Simulation summary

| Crystal | System | Functional | Remark | Result |
|---|---|---|---|---|
| reaction of adsorbed cyclo[C(CHCH3)CHCHCHCH] with adsorbed O to adsorbed cyclo[C(CHCH2)CHCHCHCH] and OH on Co(0001) | - | harmonic transition-state theory on optB88-vdW//rev-vdW-DF2 | the same calculation in rev-vdW-DF2 missed its lab check on barriers | log10 of the forward rate constant in s⁻¹ (200 °C, per site at unit coverages) 2.1; log10 of the forward rate constant in s⁻¹ (300 °C, per site at unit coverages) 4.0; log10 of the forward rate constant in s⁻¹ (400 °C, per site at unit coverages) 5.3; log10 of the backward rate constant in s⁻¹ (300 °C, per site at unit coverages) 4.7 |
| Al(CH3)2Cl_ads on molybdenum (111) | - | rev-vdW-DF2 | this method missed its lab check on binding energies | harmonic free energy of adsorption at 10 Pa (200 °C) -1.86 eV; harmonic free energy of adsorption at 10 Pa (300 °C) -1.57 eV; harmonic free energy of adsorption at 10 Pa (400 °C) -1.28 eV |
| elementary step CH2C(N)CH2O* + * → CH2C(N)CHO* + H* on Cu(111) | - | optB88-vdW//rev-vdW-DF2 | not checked against measurements | reaction energy (each species adsorbed separately) 0.01 eV |
| Al–Cl bond scission of AlCl* to Al* + Cl* over Ni(111) | - | RPBE//rev-vdW-DF2 | - | activation barrier from the adsorbed reactant 1.25 eV; energy of the transition state relative to the gas-phase reactant -1.25 eV |
| baddeleyite (zirconium dioxide) | Fe_Zr center, charge -1, spin 5/2, about C1 symmetry, nucleus: Fe with 6 O at 1.96 to 2.34 Å, part of the defect and with the most spin | r²SCAN on HSE06 geometries | - | net spin on the atom (in its Voronoi cell) 4.192 electrons |
| c-boron nitride | Zn_i center, in the growth that favours it most, with chemical potentials relative to the elements of 0 eV for Zn | r²SCAN with HSE06 band edges | a lower state may be missing; not checked against measurements | formation energy with Fermi level at valence band top (charge +2) 8.81 eV; formation energy with Fermi level at valence band top (charge +1) 12.31 eV; formation energy with Fermi level in mid gap 14.60 eV |
| wurtzite ZnO with Li on 25% of the cation sites and Ga on 25% of the cation sites | stress-free, one quasi-random Zn24Li12Ga12O48 cell | r²SCAN+rVV10 | - | volume per cation site 22.41 Å³; c/a ratio 1.600; mean internal parameter u 0.3798 |
| amorphous In-Ga-Zn oxide (In:Ga:Zn = 3:1:2) | O atom (bonded to 4 In; 3.51 Å from the defect) at an O vacancy (charge 0; the missing O was bonded to 1 In, 2 Ga and 1 Zn; nearest metals In at 1.7 Å, Ga at 2.0 Å, Zn at 2.1 Å, Ga at 2.2 Å and In at 3.7 Å) | LAK on r²SCAN geometries | such values missed their lab check; a learned potential made the glass; it may ionize in a larger cell | quadrupole coupling C_Q of ¹⁷O -2.60 MHz |
| clean (0001) facet of Ru | (2,4-dimethylpentadienyl)(ethylcyclopentadienyl)ruthenium adsorbed on a full inhibitor layer of trimethoxy(propyl)silane (bound by Si(nPr)(OMe)3 → SiC6H15O3* + ½ H2; 1.9 per nm²), less one molecule per cell,, 1.57 nm² cell | optB88-vdW//r²SCAN+rVV10 | not checked against measurements | molecular adsorption energy (negative if bound) -1.19 eV |
| reaction Pt(MeCp)(CH3)3(g) + 2 SiH3Cl(g) → PtSi(s) + cyclo[C(CH2)CHCHCHCH](g) + SiCl2(g) + 3/2 C2H4(g) + 5 H2(g) | - | rev-vdW-DF2 | this method missed its lab check, putting depositions too far uphill | electronic reaction energy 1.40 eV; reaction free energy with each gas at 1 bar (200 °C) -2.46 eV; reaction free energy with each gas at 1 bar (300 °C) -3.13 eV; reaction free energy with each gas at 1 bar (400 °C) -3.81 eV |
| Si(100)-(2×1):H with H–Si–Si–H dimers | C atom (in C5H3F6O2; bonded to H, O and 2 C) of reacted hexafluoroacetylacetone (enol) (turned into C5H3F6O2 (with H from the slab, on Si)), coverage 0.85 per nm² | r²SCAN ΔSCF on r²SCAN+rVV10 geometries | its lab check passed, but had no case like this; other products may be lower | core-level C 1s binding energy (from the vacuum level of the adsorbate-free surface, calibrated to one measured line) 291.99 eV |
| separation of gas-phase Te(SH) into neutral Te and SH fragments | - | PBE0-D3(BJ)//ωB97X-D3(BJ) | not checked against measurements | bond dissociation energy at 0 K 2.39 eV |